Task: estimate the GGA-PBE result for TaGaC2 [R3m] (keeping the GaVC2 lattice).
Answer: lowest optical phonon at the zone centre (negative if imaginary) 110.5 cm⁻¹

Q: What does PBE+D3(BJ) give for BaZrTe6 [Amm2] (+3% biaxial strain in the (001) plane)?
A: The density of states within about 0.2 eV of the Fermi level is 0.487 states/eV per atom, the energy relative to the unstrained cell is 21.03 meV/atom and the mean in-plane stress, positive in tension is 3.285 GPa.